{"compound": "MnZnPd₂", "space_group": "Pmmm, orthorhombic", "system": "(1 1 0) surface, d_slab = 4.5 Å", "method": "DFT-PBE", "mean density of states in a window of roughly ±0.2 eV centred on E_F [states/eV per atom]": 0.427, "spin polarisation of the electronic states near the Fermi level [%]": -15.70, "max. atomic spin moment m_s [μ_B]": 3.935}
{"compound": "Co2PtAl", "space_group": "I4/mmm", "system": "(100) surface, 9.1 Å film", "method": "DFT-PBEsol", "mean density of states in a window of roughly ±0.2 eV centred on E_F [states/eV per atom]": 1.189, "spin polarisation of the electronic states near the Fermi level [%]": -57.84, "max. atomic spin moment m_s [μ_B]": 1.444}
{"compound": "rock-salt YSb", "space_group": "Fm-3m", "system": "(001) surface, 9.2 Å film", "method": "DFT-PBE", "mean density of states in a window of roughly ±0.2 eV centred on E_F [states/eV per atom]": 0.129}
{"compound": "MnNi₂", "system": "(110)-oriented slab, ~8 Å thick, outermost Ni replaced by Fe", "method": "DFT-PBEsol", "mean density of states in a window of roughly ±0.2 eV centred on E_F [states/eV per atom]": 1.100, "spin polarisation of the electronic states near the Fermi level [%]": -51.21, "max. atomic spin moment m_s [μ_B]": 3.671}
{"compound": "SnPb₂SiCGe₃", "space_group": "Amm2, orthorhombic", "system": "(0 1 0) surface, d_slab = 16.6 Å", "method": "DFT-PBE", "mean density of states in a window of roughly ±0.2 eV centred on E_F [states/eV per atom]": 0.295}
{"compound": "SnPtS₂Se₂", "space_group": "C2/m, monoclinic", "method": "PBE+D3(BJ)", "remark": "doubtful", "mean density of states in a window of roughly ±0.2 eV centred on E_F [states/eV per atom]": 0.056}
{"compound": "L12 NaPb₃", "system": "(1 1 1) surface, d_slab = 8.4 Å", "method": "revPBE+D3(BJ)", "mean density of states in a window of roughly ±0.2 eV centred on E_F [states/eV per atom]": 0.306}
{"compound": "RuPb₂", "space_group": "P4₂/mnm, tetragonal", "method": "PW91", "remark": "doubtful", "mean density of states in a window of roughly ±0.2 eV centred on E_F [states/eV per atom]": 0.359}
{"compound": "NbMoN₂", "space_group": "P-6m2, hexagonal", "system": "(11-20) surface, d_slab = 8.7 Å", "method": "DFT-PBEsol", "mean density of states in a window of roughly ±0.2 eV centred on E_F [states/eV per atom]": 0.413}
{"compound": "NiGe", "system": "(100)-oriented slab, film thickness ~8 Å", "method": "optB86b-vdW", "mean density of states in a window of roughly ±0.2 eV centred on E_F [states/eV per atom]": 0.547}
{"compound": "LaTe", "system": "(001)-oriented slab, film thickness ~10 Å", "method": "DFT-PBEsol", "mean density of states in a window of roughly ±0.2 eV centred on E_F [states/eV per atom]": 0.543}
{"compound": "HfMoAs₂", "space_group": "Imm2, orthorhombic", "system": "(0 1 0) surface, d_slab = 5.3 Å", "method": "DFT-r2SCAN", "mean density of states in a window of roughly ±0.2 eV centred on E_F [states/eV per atom]": 0.761}
{"compound": "HfWTe₈", "space_group": "P422, tetragonal", "system": "(1 0 0) surface, d_slab = 13.0 Å", "method": "PW91", "mean density of states in a window of roughly ±0.2 eV centred on E_F [states/eV per atom]": 0.584}
{"compound": "Zr2NiZnGe2", "space_group": "Immm", "method": "DFT-PBEsol", "mean density of states in a window of roughly ±0.2 eV centred on E_F [states/eV per atom]": 0.409}
{"compound": "Ru₃Al", "space_group": "Immm, orthorhombic", "system": "(0 1 0) surface, d_slab = 4.3 Å", "method": "optB88-vdW", "mean density of states in a window of roughly ±0.2 eV centred on E_F [states/eV per atom]": 1.095}
{"compound": "body-centered cubic Nb", "system": "(0 0 1) surface, d_slab = 14.7 Å", "method": "MS2", "mean density of states in a window of roughly ±0.2 eV centred on E_F [states/eV per atom]": 1.110}
{"compound": "HfZrCN", "space_group": "P4/mmm, tetragonal", "method": "DFT-PBE", "mean density of states in a window of roughly ±0.2 eV centred on E_F [states/eV per atom]": 0.231, "average Fermi velocity [10⁵ m/s]": 8.666}
{"compound": "TiSnS₄", "space_group": "P2/m, monoclinic", "system": "two-dimensional structure, 1L nanosheet", "method": "DFT (LDA)", "mean density of states in a window of roughly ±0.2 eV centred on E_F [states/eV per atom]": 0.158}
{"compound": "InGaNSb", "space_group": "R3m, rhombohedral", "method": "DFT-PBE", "mean density of states in a window of roughly ±0.2 eV centred on E_F [states/eV per atom]": 0.226}
{"compound": "D022 TiAl3", "space_group": "I4/mmm", "system": "(100) surface, 5.7 Å film", "method": "WC", "mean density of states in a window of roughly ±0.2 eV centred on E_F [states/eV per atom]": 0.870}
{"compound": "PbGe", "space_group": "F-43m, cubic", "system": "(1 1 0) surface, d_slab = 11.4 Å", "method": "DFT-PBE", "remark": "doubtful", "mean density of states in a window of roughly ±0.2 eV centred on E_F [states/eV per atom]": 0.235}
{"compound": "CoMn", "space_group": "R-3m, rhombohedral", "system": "(10-10) surface, d_slab = 4.9 Å", "method": "DFT-PBEsol", "remark": "doubtful", "mean density of states in a window of roughly ±0.2 eV centred on E_F [states/eV per atom]": 1.928}
{"compound": "NbSTe", "space_group": "R3m, rhombohedral", "method": "vdW-DF-C09", "mean density of states in a window of roughly ±0.2 eV centred on E_F [states/eV per atom]": 1.095, "average Fermi velocity [10⁵ m/s]": 1.945}
{"compound": "Ni₂CuSn", "space_group": "Ama2, orthorhombic", "system": "(0 1 0) surface, d_slab = 9.2 Å", "method": "r²SCAN+rVV10", "mean density of states in a window of roughly ±0.2 eV centred on E_F [states/eV per atom]": 0.692}
{"compound": "NiAs-type NiSb", "system": "(10-10) surface, d_slab = 13.7 Å", "method": "DFT-r2SCAN", "mean density of states in a window of roughly ±0.2 eV centred on E_F [states/eV per atom]": 0.591}
{"compound": "ReRu₃", "space_group": "P6₃/mmc, hexagonal", "method": "DFT-PBE", "mean density of states in a window of roughly ±0.2 eV centred on E_F [states/eV per atom]": 0.681}
{"compound": "MnZn₃", "space_group": "P6₃/mmc, hexagonal", "system": "(0001) surface, d_slab = 8.7 Å", "method": "AM05", "remark": "doubtful", "mean density of states in a window of roughly ±0.2 eV centred on E_F [states/eV per atom]": 0.450, "spin polarisation of the electronic states near the Fermi level [%]": -5.55}
{"compound": "ZrTiN2", "space_group": "R-3m", "system": "(10-10) surface, 5.4 Å film", "method": "DFT-PBEsol", "mean density of states in a window of roughly ±0.2 eV centred on E_F [states/eV per atom]": 0.536}
{"compound": "TaTi", "space_group": "Pm-3m, cubic", "system": "(1 1 0) surface, d_slab = 4.6 Å", "method": "rev-vdW-DF2", "mean density of states in a window of roughly ±0.2 eV centred on E_F [states/eV per atom]": 1.535}
{"compound": "CuO", "space_group": "P4₂/mmc, tetragonal", "method": "WC", "mean density of states in a window of roughly ±0.2 eV centred on E_F [states/eV per atom]": 0.561, "average Fermi velocity [10⁵ m/s]": 2.955}
{"compound": "HfTa3", "space_group": "Cmmm", "system": "(010) surface, 11.8 Å film", "method": "DFT (LDA)", "mean density of states in a window of roughly ±0.2 eV centred on E_F [states/eV per atom]": 1.459}
{"compound": "Nb₂W₃", "space_group": "Fmmm, orthorhombic", "system": "(0 1 0) surface, d_slab = 9.0 Å", "method": "DFT-PBEsol", "mean density of states in a window of roughly ±0.2 eV centred on E_F [states/eV per atom]": 0.765}